Crystal & Space group & Theory & Remark & ΔE_f [eV atom⁻¹] & observed \\
\hline
Nb4Se3S5 & P3m1 & rev-vdW-DF2 & doubtful: it includes the strain energy of another functional's geometry & -1.1 & - \\
intermetallic NiAgCu5 & R3m & DFT-LDA & doubtful: it includes the strain energy of another functional's geometry & 0.1 & - \\
CsCN (caesium cyanide) & R3m & DFT (r2SCAN) & - & -0.4 & CsCN (Pm-3m): formation enthalpy -121 kJ/mol (298.15 K) \\
intermetallic W8Zn & I4/mmm & PET-OMat-S (machine-learned potential) & - & 0.1 & - \\
intermetallic Hf2FeCu3Al2 & P3m1 & DFT (PBEsol) & - & -0.3 & - \\
Rb2Sb2TeSe3 & P1 & DFT (PBEsol) & - & -0.6 & - \\
tin hafnium molybdenum sulfide (SnHfMoS6) & P3m1 & r²SCAN+rVV10 & - & -1.0 & - \\
intermetallic Sc3CoAg2 & Cmmm & DFT (r2SCAN) & - & -0.2 & - \\
Rh5Fe & P4/mmm & DFT (r2SCAN) & doubtful: it includes the strain energy of another functional's geometry & 0.0 & - \\
intermetallic Nb2TaAu2 & I4/mmm & optB88-vdW & doubtful: it includes the strain energy of another functional's geometry & -0.2 & - \\
SbTeSe3 & P21/m & DFT (PBEsol) & - & -0.1 & - \\
CuGa2PS2 & I-4m2 & TM & - & -0.5 & - \\
intermetallic Ru4Ni5 & I4/m & DFT (PBEsol) & - & 0.2 & - \\
intermetallic ZrNb5Ir2 & P-4m2 & N12 & - & -0.4 & - \\
zirconium niobium magnesium carbide (Zr3NbMg2C2) & P3m1 & MACE-MPA-0 (machine-learned potential) & - & -0.4 & - \\
intermetallic Mg4TiAg5 & P4/mmm & DFT (r2SCAN) & - & -0.2 & - \\